## slab model of the orthorhombic Pca21 ZrO$_2$ (111) surface (free-standing, 4 cation layers), polar axis [001], coverage of 4 H$_2$O per 46 Å² on each face, with 1 H⁺ per 46 Å² shifted from the positive face to the negative face
one-shot HSE06 on r²SCAN+rVV10 orbitals and geometries results
remark: not checked against measurements
surface energy per unit area (mean of both faces, relative to the crystal and free H2O at 0 K): -0.2 J/m^2
total energy referenced to the bulk monoclinic (P21/c) crystal and isolated H$_2$O molecules at T = 0 K: -1.9 meV per cation
bulk energy difference ΔE, parent phase minus monoclinic (P21/c) phase: 62.4 meV per cation
reaction energy per cell of the bare film taking up H$_2$O (negative when exothermic): -7.991 eV